DFT results

## tetragonal RbAuH4 [No. 140]
DFT (PBEsol) results
formation enthalpy: -0.1 eV per atom

## Mg2Hg [I41/amd]
DFT (r2SCAN) results
calculated band gap: 0.0 eV
experimental value: Mg2Hg (phase not stated): band gap 0 eV (a metal, no gap)

## monoclinic In2HSe3Cl [No. 8], element: Se
r²SCAN, initial state alone results
site-averaged Se 3d5/2 BE (initial-state approximation): 52.76 eV
range of initial-state Se 3d5/2 binding energies across sites: 1.50 eV

## NiH [Fm-3m]
DFT (r2SCAN) results
r2SCAN resistivity of a square wire of width 8 nm at room temperature: 15.4 μΩ cm

## orthorhombic Cu3PSe3S [No. 31]
DFT (r2SCAN) results
remark: without LO-TO splitting
ω_max(Γ): 441 cm⁻¹

## orthorhombic CaPd2H2 [No. 44]
DFT (r2SCAN) results
V/N: 13 Å³/atom

## orthorhombic SrCu2GeSe4 [No. 40]
r²SCAN+rVV10 results
calculated band gap: 0.9 eV

## tetragonal KMnOBr2 [No. 127]
r²SCAN+rVV10 results
largest principal effective mass of holes: 2.69 m_e
energy separation between the highest and second-highest valence bands at the VBM k-point: 0.00 eV
minimum interband spacing to the next-higher band over near-edge electron states: 0.49 eV
closest approach in energy of the top valence band to the next lower band around the VBM: 0.00 eV

## Au4Tl3 [R-3m]
PET-OMAD, quasi-harmonic to first order (on a structure that the potential relaxed and DFT didn't) results
direction-averaged linear CTE at room temperature (MLIP): 22.0 ppm/K
Grüneisen parameter γ at room temperature (MLIP): 2.59
linear thermal expansion coefficient along the a axis at room temperature from a machine-learning potential: 19.3 ppm/K
α_b (300 K, MLIP): 19.3 ppm/K
axial thermal expansivity (1/c)(dc/dT) at room temperature from an ML potential: 27.3 ppm/K

## tetragonal LaIr2Ge2 [No. 139]
phonons alone in r²SCAN, at 300 K results
electronic mean free path ℓ at room temperature calculated with r²SCAN: 10.9 nm

## rhombohedral Na2Nb2TeS3 [No. 160]
DFT (r2SCAN) results
net magnetic moment μ: 0.0 μB/atom

## Rb2Li2ZrTe4 [C2/m]
DFT (r2SCAN) results
formation enthalpy: -1.2 eV per atom

## cubic YbPd [No. 221]
r²SCAN+rVV10 results
remark: the magnetic order is undecided
max. atomic moment: 0.34 Bohr magnetons
magnetisation μ_0M: 0.00 T
spin polarization ratio at the Fermi energy (absolute value): 0.0 %
magnetic energy difference ΔE = E_other − E_FM (lowest-energy other order): -1 meV per magnetic atom

## Na2HfSe3 [Fddd]
r²SCAN+rVV10 results
density ρ: 5.53 g/cm^3
energy relative to the most stable decomposition products: 5 meV/atom
energy of cohesion: 4.37 eV per atom

## Y2PdSi3 [P6/mmm]
DFT (r2SCAN) results
density ρ: 5.24 g/cm^3
energy relative to the most stable decomposition products: -67 meV/atom
energy of cohesion: 5.36 eV per atom
Fermi-level density of states: 0.35 per eV per atom

## tetragonal ZnPt(CN)4 [No. 119]
DFT (r2SCAN) results
net magnetic moment μ: 0.0 μB/atom